RuMo2 [#139], with the lattice vectors of Ta2Ru by BEEF-vdW → electronic density of states near the Fermi level (within about 0.2 eV) 1.434 states/eV per atom, average Fermi velocity 3.569 10⁵ m/s, ħω_p (directional average) 6.298 eV, ab-plane unscreened plasma frequency 6.571 eV, bare c-axis plasma frequency ωp,c 5.713 eV, bulk resistivity × MFP, directional mean 5.512 10⁻¹⁶ Ω m²
NiLa2C2 [#139] by HSE06 hybrid DFT → softest optical mode frequency at q = 0 (negative if unstable) 77.55 cm^-1
ordered Ga0.875Al0.125S [#156], uniaxial strain ∥ [11-20]: -0.5% by r2SCAN+rVV10 → atomic volume 21.5 Å³/atom
BiSrAsO6 [#149] by r2SCAN meta-GGA → softest optical mode frequency at q = 0 (negative if unstable) 110.6 cm^-1
PbSc [#63] by HISS → atomic volume 24.9 Å³/atom
Sr3SSe2 [#71] by r2SCAN meta-GGA → static dielectric constant κ 10.6
GaCuMg2Se4 [#121] by TASK → electron effective mass 0.24 mₑ
Al2InN3 [#156], at 4.5 gigapascals by HSE06 hybrid DFT → calculated Eg (direct) 2.393 eV
Cu2ThSr2S5 [#12] by r2SCAN+D4 → atomic volume 22.1 Å³/atom
Pd3LiAg2O6 [P2/m] by SevenNet-0 (machine-learned potential) → VRH shear modulus G 23.91 GPa, polycrystalline Young's modulus (Hill) 66.58 GPa, Poisson's ratio (Voigt–Reuss–Hill average) 0.392, longitudinal sound speed in the polycrystalline material 4.507 km/s, polycrystalline transverse sound velocity 1.899 km/s, Debye temperature (elastic) 269.7 K
CdAg2I4 [#111] by r2SCAN meta-GGA → electron effective mass 0.27 mₑ
Ga2Rb2SiGe [#187], biaxially strained by +3% in the (0001) plane by MACE-MPA-0 (machine-learned potential) (remark: without LO-TO splitting) → highest optical phonon frequency at Γ 246 cm^-1
beta-TiBr3, at 2 gigapascals by DFT-LDA → net spin moment 0.00 μ_B/atom
PbMgLi2Se3S [#1] by B3LYP → calculated E_gap 2.14 eV
BeO [P42/mnm] by PET-OMAD-S (machine-learned potential) → VRH shear modulus G 115.2 GPa, polycrystalline Young's modulus (Hill) 289.6 GPa, elastic tensor component C11 300.2 GPa, elastic tensor component C12 148.8 GPa, elastic tensor component C13 117.8 GPa, elastic tensor component C33 429.9 GPa [observed: BeO (P63mc): Young's modulus = 380 GPa (reference value at or below room temperature); BeO (wurtzite, P63mc): shear modulus = 165.33 GPa (298 K, Hill average of single-crystal elastic constants, ultrasonic pulse)]
ZnHg2BeTe4 [#25] by r2SCAN meta-GGA → electron effective mass 0.08 mₑ
ZrMg2O4 [#55] by SevenNet-l3i5 (machine-learned potential) → softest optical mode frequency at q = 0 (negative if unstable) -74.13 cm^-1
Nb2TiBaO8 [#164], uniaxial strain ∥ [11-20]: +3% by DFT (PBEsol) → total energy per atom referenced to zero strain 3.885 meV per atom, uniaxial tensile stress (negative in compression) 2.554 GPa
Al2In3Ta3 [#189] by vdW-DF3-opt2 → formation energy from the elements 0.14 eV atom⁻¹
Li3HF2 [#71] by SevenNet-0 (machine-learned potential) → softest optical mode frequency at q = 0 (negative if unstable) 183.8 cm^-1
Nb4CN3 [#38] by vdW-DF3-opt1 → atomic volume 10.9 Å³/atom
NaIrS2 [P63/mmc] by DFT (PBEsol) → elastic tensor component C13 45.29 GPa, elastic tensor component C33 83.68 GPa, elastic tensor component C44 10.19 GPa, Poisson's ratio (Voigt–Reuss–Hill average) 0.347
Zr3Ga [P63/mmc] by DFT (PBEsol) → softest optical mode frequency at q = 0 (negative if unstable) 78.21 cm^-1
Ga2AlMo3Sb3 [#42], -2.4% biaxial (100) strain at constant perpendicular cell length by WC → electronic density of states near the Fermi level (within about 0.2 eV) 0.129 states/eV per atom